DFT results

Calculations on Ba2In3Al4Sn [P-4m2] with r²SCAN yield an electronic density of states at the Fermi level N(E_F) of 0.23 per eV per atom. With r²SCAN, we obtain for TiV3N4 [Pm-3m] an electronic density of states at the Fermi level N(E_F) of 0.49 per eV per atom. With r²SCAN+rVV10, we obtain for Pt2SnBi3 [Pm] an electronic density of states at the Fermi level N(E_F) of 0.28 per eV per atom. Calculations on MnNiRhGe [I-4m2] with r²SCAN yield an electronic density of states at the Fermi level N(E_F) of 0.38 per eV per atom. Calculations on Sc4HfSb5 [Immm] with r²SCAN+rVV10 yield an electronic density of states at the Fermi level N(E_F) of 0.25 per eV per atom. With r²SCAN, we obtain for EuGaSn [P63/mmc] an electronic density of states at the Fermi level N(E_F) of 0.22 per eV per atom. With r²SCAN, we obtain for RhPt3Cu2 [P4/mmm] an electronic density of states at the Fermi level N(E_F) of 0.80 per eV per atom. Calculations on CrPd15Sb4 [P4/mmm] with r²SCAN yield an electronic density of states at the Fermi level N(E_F) of 0.41 per eV per atom. With r²SCAN, we obtain for Sr2CdTcO6 [P-1] an electronic density of states at the Fermi level N(E_F) of 0.15 per eV per atom. With r²SCAN, we obtain for PtZnSb [F-43m] an electronic density of states at the Fermi level N(E_F) of 0.33 per eV per atom. With r²SCAN, we obtain for GeIrO4 [Cmmm] an electronic density of states at the Fermi level N(E_F) of 0.24 per eV per atom. Calculations on VCrMnRu [F-43m] with r²SCAN yield an electronic density of states at the Fermi level N(E_F) of 0.20 per eV per atom. With r²SCAN+rVV10, we obtain for rocksalt lanthanum antimonide [Fm-3m] an electronic density of states at the Fermi level N(E_F) of 0.072 per eV per atom. With r²SCAN, we obtain for Zr5Co2Bi2 [Cmce] an electronic density of states at the Fermi level N(E_F) of 0.72 per eV per atom. With r²SCAN, we obtain for La2Pd5Si3 [Cmc21] an electronic density of states at the Fermi level N(E_F) of 0.58 per eV per atom. With r²SCAN, we obtain for LaNiCuGa2 [P4/nmm] an electronic density of states at the Fermi level N(E_F) of 0.71 per eV per atom. With r²SCAN, we obtain for Ba7Nb6O21 [R-3m] an electronic density of states at the Fermi level N(E_F) of 0.12 per eV per atom. With r²SCAN, we obtain for Ca2CuAl7 [P-4m2] an electronic density of states at the Fermi level N(E_F) of 0.23 per eV per atom. Calculations on HfTi2Bi [P4/mmm] with r²SCAN yield an electronic density of states at the Fermi level N(E_F) of 0.82 per eV per atom. With r²SCAN, we obtain for Rh3Zn2Sn [P-3m1] an electronic density of states at the Fermi level N(E_F) of 0.23 per eV per atom. With r²SCAN, we obtain for TiCrB2 [Amm2] an electronic density of states at the Fermi level N(E_F) of 0.17 per eV per atom. Calculations on Pt6Cu2Al [P42/mnm] with r²SCAN yield an electronic density of states at the Fermi level N(E_F) of 0.50 per eV per atom. Calculations on YZrFe4 [F-43m] with r²SCAN yield an electronic density of states at the Fermi level N(E_F) of 0.31 per eV per atom. With r²SCAN, we obtain for Sr2RhPdH6 [I4/mmm] an electronic density of states at the Fermi level N(E_F) of 0.14 per eV per atom. With r²SCAN, we obtain for ScHfIn6 [P4/mmm] an electronic density of states at the Fermi level N(E_F) of 0.31 per eV per atom. Calculations on La2CoAu [R-3m] with r²SCAN yield an electronic density of states at the Fermi level N(E_F) of 0.41 per eV per atom. Calculations on Ti3CoTe [P21/m] with r²SCAN yield an electronic density of states at the Fermi level N(E_F) of 0.61 per eV per atom. Calculations on La6NiSb2 [P-62m] with r²SCAN+rVV10 yield an electronic density of states at the Fermi level N(E_F) of 0.83 per eV per atom. With r²SCAN, we obtain for Ba2Zn3Sb2O2 [I4/mmm] an electronic density of states at the Fermi level N(E_F) of 0.026 per eV per atom. Calculations on Ni3Ga [I4/mmm] with r²SCAN yield an electronic density of states at the Fermi level N(E_F) of 1.34 per eV per atom. With r²SCAN, we obtain for ScMg2Au4Al [R-3m] an electronic density of states at the Fermi level N(E_F) of 0.39 per eV per atom. Calculations on Sc6Pt5Ga [P2/m] with r²SCAN yield an electronic density of states at the Fermi level N(E_F) of 0.55 per eV per atom.